Calculations on an O atom (bonded to 3 In and 1 Ga at 1.90 to 2.32 Å) in low-density amorphous structure of InGaZnO4 at 5.53 grams per cubic centimetre (quenched, defect-free, sample ID 1) with r2SCAN with semicore states (remark: such values missed their lab check; a learned potential made the glass) yield an oxygen-17 quadrupolar coupling C_Q of -2.88 MHz.